When α-Bi is calculated with DFT-PBE, the highest zone-centre vibration of the computed cell is 101.3 cm⁻¹.